## RbAgO$_2$ (C2/c), (100) facet, 16.3-Å-thick slab
r2SCAN results
electron affinity χ: 4.5 eV

## Sc$_3$HfO (Cm)
MACE-MPA-0 (machine-learned potential) results
arithmetic mean of the Voigt and Reuss shear moduli: 50.24 GPa
VRH Young's modulus: 128.4 GPa
maximum zone-centre phonon frequency ω$_{max}$ of the modelled cell: 437.5 cm-1
ν$_H$: 0.278
longitudinal sound velocity v$_l$ (polycrystalline): 5.311 km s⁻¹
S-wave velocity of the polycrystalline material: 2.946 km s⁻¹

## MgZnS$_2$ (Pna2$_1$), I-for-S substitution (site 2 of 2), 1 out of 16
WC results
calculated largest spacing between adjacent energy levels near the Fermi level: 2.550 eV
calculated ε(lowest unoccupied) − ε(highest occupied): 0.000 eV

## InSn5 (Cmmm), (010) surface, 21.6 Å film
LDA results
remark: doubtful
DOS within ~0.2 eV of E$_F$: 0.601 states/eV per atom

## Ba$_4$SbTe$_2$Br (I4/mmm), (100) facet, 13.8-Å-thick slab
HSE06 results
calculated minimum vertical band gap: 1.338 eV

## Nb$_3$Ru$_4$Al (P4/mmm)
r2SCAN results
DOS within ~0.2 eV of E$_F$: 0.663 states/eV per atom

## In$_3$Ga$_2$N$_5$ (Imm2)
r2SCAN+D4 results
calculated largest spacing between adjacent energy levels near the Fermi level: 0.488 eV
calculated ε(lowest unoccupied) − ε(highest occupied): 0.488 eV

## Sc2HfB6 (P6/mmm), neutral B interstitial, 27-atom cell
rMS-RPBEl results
DOS within ~0.4 eV of E$_F$: 0.178 states/eV per atom

## Zr3Ga5 (Cmcm), Hg substituting for Ga (site 1 of 3), 1 in 20
r2SCAN+SOC results
DOS within ~0.4 eV of E$_F$: 0.368 states/eV per atom

## RuCo$_2$Cu (I-4m2)
r2SCAN results
mean atomic volume: 12 Å^3/atom

## Rh8Pd (I4/mmm), (100) surface, 8.0 Å film
HSE06 results
calculated band gap: 0.0 eV

## TaPd$_6$Cu$_5$, (010) film, thickness ≈ 12 Å, indexed as {110} in the underlying tetragonal cell, Ag substituted for the outermost Cu
PBEsol results
mean nearest-neighbor separation: 2.608 angstrom
geometric thickness (center to center of the outermost atoms): 10.50 angstrom
nearest-neighbor distance between a substituted site and the rest of the film: 2.645 angstrom

## Au$_3$Ag$_3$Ga (P6$_3$/m)
PBEsol results
DOS within ~0.4 eV of E$_F$: 0.283 states/eV per atom
arithmetic mean of the Voigt and Reuss shear moduli: 25.13 GPa
VRH Young's modulus: 70.99 GPa
elastic stiffness c11: 173.6 GPa
elastic stiffness c12: 130.7 GPa
elastic stiffness c13: 103.4 GPa

## AgCu$_2$AsSe$_3$S (Cm)
PBEsol results
mean atomic volume: 21 Å^3/atom

## Ca3Ni7Si2 (R-3m)
PBEsol results
enthalpy of formation: -0.4 eV per atom

## Cs$_4$Li$_4$SeS$_3$ (Cm)
PET-MAD-S 1.6 (machine-learned potential) results
enthalpy of formation: -1.2 eV per atom

## AuCuSn2 (P-3m1), (10-10) surface, 7.3 Å film
HSE06 results
E$_{vac}$ − E$_F$: 4.3 eV

## HfRhAl (Pnma), (100) surface, 12.6 Å film
rev-vdW-DF2 results
E$_{vac}$ − E$_F$: 3.4 eV

## Nb$_4$AlC$_2$P (P-6m2), (11-20) facet, 7.9-Å-thick slab
HSE06 results
DOS within ~0.2 eV of E$_F$: 0.483 states/eV per atom

## CoNi4Cu3 (P2/m), neutral Ni vacancy (next to 4 Co, 2 Cu and 6 Ni), 32-atom cell, from the pure elements
r2SCAN results
formation enthalpy: 1.7 eV

## Ti$_5$VGa$_6$ (Immm), (001) facet, 11.7-Å-thick slab
HSE06 results
DOS within ~0.2 eV of E$_F$: 0.477 states/eV per atom

## Ge$_3$Se$_4$ (C2/m), (010) facet, 5.6-Å-thick slab
r2SCAN+SOC results
electron affinity χ: 4.5 eV

## alpha-cristobalite GeO$_2$, (100) facet, 7.5-Å-thick slab
HSE06 results
calculated minimum vertical band gap: 4.977 eV
experimental value: bulk GeO2 (rutile, P42/mnm): band gap = 4.68 eV

## HfZrS$_2$Se$_2$ (P3m1)
HSE06+D3(BJ) results
calculated largest spacing between adjacent energy levels near the Fermi level: 1.288 eV
calculated ε(lowest unoccupied) − ε(highest occupied): 1.288 eV